SCAN+rVV10 predicts that a neutral Ru vacancy (V_Ru) (14-fold site) in Hf3TaRu4 (space group P4/mmm, no. 123) (32-atom cell, chemical potentials of the pure elements) (remark: doubtful: it includes the strain energy of another functional's geometry) has an energy of formation of 2.15 eV.